Computed values

Ti₅VAg₈ intermetallic in Cmmm / DFT-PBEsol (remark: not the ground state; doubtful: the cell and its end members may not have kept one structure) / energy relative to the composition-weighted average of Ti₃Ag₄ and V₃Ag₄ in their I4/mmm forms 35.19 meV per atom